Simulation summary

Q: What does DFT (PBE) give for the (100) surface of GaGeMn (P4/nmm) (7.9 Å slab)?
A: The work function φ is 4.53 eV.

Q: What does RPBE give for a neutral Ti-on-Zr antisite in HfTiZr2O8 (I-42m) (24-atom cell, from the pure elements) (remark: doubtful: it includes the strain energy of another functional's geometry)?
A: The formation energy E_f is 1.12 eV.

Task: estimate the PBE0@PBE result for KNaZn2F6 (Fm-3m).
Answer: theoretical VBM–CBM gap 6.75 eV

In experiments on SnO2 (P42/mnm), the ionisation energy is 8.6 eV.
Task: estimate the DFT (PBE) result for the (0001) surface of SnO2 (P3221) (10.4 Å film).
Answer: valence band maximum below the vacuum level 7.32 eV